Calculated properties

Si<sub>5</sub>Ge<sub>3</sub> (P-43m, No. 215); DFT (LDA); bulk modulus K: 89 GPa
HfZrNbN<sub>3</sub> (P3m1, No. 156); SevenNet-0 (machine-learned potential); bulk modulus K: 290 GPa
BaSrZr<sub>2</sub>O<sub>6</sub> (Amm2, No. 38); rigid-ion Morse (force field) (remark: doubtful); bulk modulus K: 160 GPa
Na<sub>4</sub>Br<sub>3</sub>Cl (Pm-3m, No. 221); PBEsol+D3(BJ); bulk modulus K: 27 GPa
LaAc (P4/mmm, No. 123); DFT-PBEsol; bulk modulus K: 27 GPa
NaCd<sub>2</sub>Ga (F-43m, No. 216); MACE-MPA-0 (machine-learned potential); bulk modulus K: 29 GPa
InAlO<sub>3</sub> (Cm, No. 8); MACE-MPA-0+D3(BJ) (machine-learned potential); bulk modulus K: 166 GPa
In6SbAs2P3 (P31m); DFT-PBE; bulk modulus K: 50 GPa
Sb2SSeTe (R3m); PBE+D3(BJ); bulk modulus K: 39 GPa
TaAsP (C2/m); DFT-PBEsol; bulk modulus K: 158 GPa
Mg<sub>2</sub>CdZnO<sub>4</sub> (Cm, No. 8); MACE-MPA-0 (machine-learned potential); bulk modulus K: 102 GPa
Zn<sub>7</sub>Hg<sub>2</sub>S<sub>3</sub>Te<sub>6</sub> (Cm, No. 8); Stillinger-Weber (force field); bulk modulus K: 69 GPa